Simulation summary

[r2SCAN] monoclinic HfZrTiPd₄P₄ (Pm): size of the Zr NMR quadrupolar coupling CQ = 12.0 MHz, highest Zr NQR frequency = 3.54 MHz, Vzz(Ti) = -1.76 ×10²¹ V/m², η of the EFG at Ti = 0.02, size of the Ti NMR quadrupolar coupling CQ = 10.5 MHz, highest Ti NQR frequency = 2.25 MHz
[r2SCAN] orthorhombic LaGeSi (Immm): imaginary dielectric function ε2 (interband only) at 0.5 eV = 66, imaginary dielectric function ε2 (interband only) at 0.75 eV = 42, imaginary dielectric function ε2 (interband only) at 1 eV = 25, imaginary dielectric function ε2 (interband only) at 1.25 eV = 25, imaginary dielectric function ε2 (interband only) at 1.5 eV = 26, imaginary dielectric function ε2 (interband only) at 2 eV = 17
[r2SCAN] Ba2B6O9(OH)4 (P21): density of states effective mass for electrons = 0.61 mₑ, effective density of states in the conduction band at 300 K = 1.2e+19 cm⁻³, energy of the next conduction band above the lowest one = 0.47 eV, effective mass (holes) = 24 mₑ, DOS effective mass m*_DOS (holes) = 14 mₑ, valence-band effective DOS at 300 K = 1.4e+21 cm⁻³
[r2SCAN] tetragonal ordered TiIn₀.₇₅Al₀.₂₅ (P4/mmm) (remark: metallic, and in good metals electrons carry most of the heat): bulk/shear modulus ratio = 1.59, speed of sound (longitudinal) = 5.43 km/s, shear sound velocity = 3.18 km/s, average elastic wave velocity vm = 3.53 km/s, TD = 398 K, glass limit of κ_lat = 0.94 W/mK
[r2SCAN+rVV10] Ba8As5Se (I-4): stiffness coefficient c16 = -0.1 GPa
[r2SCAN] tetragonal Mg₂Ru₂Sn (P4/mbm): N(EF) including spin-orbit coupling = 0.58 per eV per atom
[r2SCAN] hexagonal La₃Mg₃TlIn₂ (P6̄2m): imaginary dielectric function ε2 (interband only) at 0.5 eV = 24, imaginary dielectric function ε2 (interband only) at 0.75 eV = 41, imaginary dielectric function ε2 (interband only) at 1 eV = 36, imaginary dielectric function ε2 (interband only) at 1.25 eV = 37, imaginary dielectric function ε2 (interband only) at 1.5 eV = 34, imaginary dielectric function ε2 (interband only) at 2 eV = 29
[r2SCAN] Tm4Zr3O12 (P-1) (remark: 4f levels left out): E_hull = 0.0 meV per atom, crystallographic density Dx = 7.82 g/cc
[r2SCAN] orthorhombic Zr₄Al₁₁Si (Pmmm): formation enthalpy = -0.5 eV/atom
[r2SCAN] Pd12Sn3Bi (P4/mmm): electron occupation of the 6s subshell per bismuth atom = 1.7, DOS-weighted average of E − EF over occupied Bi 6s states = -11.50 eV, electron occupation of the 6p subshell per bismuth atom = 2.9, DOS-weighted average of E − EF over occupied Bi 6p states = -4.83 eV
[r2SCAN] hexagonal CaZrB₄ (P6/mmm): mean Bader atomic volume of calcium = 12.0 Å^3, mean Bader atomic volume of zirconium = 11.7 Å^3, mean Bader atomic volume of boron = 10.9 Å^3
[r2SCAN+SOC] Ti3O5(OH)2 (C2/m): spin splitting ΔEVB = 0.00 meV, valence-band spin-splitting strength αv = 0.00 eV Å, spin splitting of the conduction band = 0.00 meV, spin-splitting parameter α of the conduction band = 0.00 eV Å
[r2SCAN+rVV10] tetragonal VSeI (I4̄m2): Vzz(I) = -15.8 ×10²¹ V/m², η of the EFG at I = 0.03, size of the I NMR quadrupolar coupling CQ = 263 MHz, highest I NQR frequency = 79.0 MHz
[r2SCAN] triclinic Pd₁₃Zn₂ (P1̄): mean atoms-in-molecules (AIM) charge on Pd = -0.09 e, mean atoms-in-molecules (AIM) charge on Zn = 0.57 e
[r2SCAN+rVV10] monoclinic PtSnBi₃ (C2/m): Fermi-level density of states = 0.29 per eV per atom
[r2SCAN+rVV10] orthorhombic CsCoAmS₃ (Cmcm): mean Bader atomic volume of cesium = 36.6 Å^3, mean Bader atomic volume of cobalt = 12.9 Å^3, mean Bader atomic volume of americium = 19.2 Å^3, mean Bader atomic volume of sulfur = 30.4 Å^3
[r2SCAN] hexagonal ScMgPd (P6̄2m): G = 16.6 GPa, modulus of elasticity = 46.9 GPa, Poisson ratio = 0.41, crystallographic density Dx = 5.07 g/cc, bulk modulus −V(∂P/∂V) = 86.2 GPa, universal elastic anisotropy index = 0.72
[r2SCAN+U] monoclinic Tl₂PuCl₆ (P2₁/c): absolute value of the spin moment μS at the Pu site (SOC included) = 3.68 μ_B, net spin moment with SOC = 3.86 μB per formula unit
[r2SCAN] tetragonal Ir₂ZnIn (P4/mmm): calculated energy band gap = 0.0 eV
[r2SCAN] TaFeIr2 (P4/mmm): electron occupation of the 5d subshell per tantalum atom = 3.9, DOS-weighted average of E − EF over occupied Ta 5d states = -3.84 eV, electron occupation of the 3d subshell per iron atom = 6.6, DOS-weighted average of E − EF over occupied Fe 3d states = -2.92 eV, electron occupation of the 5d subshell per iridium atom = 8.0, DOS-weighted average of E − EF over occupied Ir 5d states = -3.64 eV
[r2SCAN] rhombohedral CdO (cadmium monoxide) (R3m): formation enthalpy = -1.2 eV/atom; vs measured: CdO (fcc, Fm-3m): formation enthalpy -258.2 kJ/mol, or -1.338 eV/atom (298 K)
[r2SCAN+rVV10] monoclinic Tl₃YSb₂S₆ (C2/m): electron band mass = 0.24 mₑ
[r2SCAN+rVV10] Rb4MnAs2S8 (P-1): calculated energy band gap = 1.9 eV
[r2SCAN] hexagonal Sr₃CoN₃ (P6₃/m): bulk elastic modulus = 62 GPa